formula  symmetry  case  method  remark  calculated E_gap [eV]
hafnium vanadium oxide HfVO4  P21/c, no. 14  (0 0 1) face, d_slab = 9.7 Å  vdW-DF  doubtful: the gap is so narrow that the bands may be crossed or inverted  0.07
NiSn4 intermetallic  P4/nbm, no. 125  (1 0 0) face, d_slab = 12.5 Å  N12  -  0.00
Zr4Au4Al3Ga intermetallic  P-43m, no. 215  -  HSE  -  0.89
LaLu3O4Bi4S8  I4mm, no. 107  -  HSE06+D3(BJ)  -  1.24
palladium nickel selenide Pd3NiSe8  C2/m, no. 12  ultrathin sheet, thickness 1 layer  HSE06+D3(BJ)  -  0.90
platinum nickel telluride Pt2NiTe6  P-31m, no. 162  -  vdW-DF-cx  -  0.00
Cd2OS(1 1 0) surface  Cmc21, no. 36  d_slab = 7.0 Å  HSE  doubtful: the cells may differ in a second way, such as a distortion that only some of them made, so their differences needn't come from the stated change  2.32
Mg4GaSn5 intermetallic  P4/mmm, no. 123  (1 1 0) face, d_slab = 9.4 Å  HISS  -  0.00
Ga4PAs2Sb  P-4m2, no. 115  -  evGW@r2SCAN  -  1.37
Co5NiGa6 intermetallic  Cmmm, no. 65  -  HSE  -  0.00
Hf2AsP(10-10) surface  R-3m, no. 166  d_slab = 6.4 Å  HSE  -  0.00
germanium carbide (GeC)  P2/m, no. 10  -  vdW-DF3-opt1  -  0.29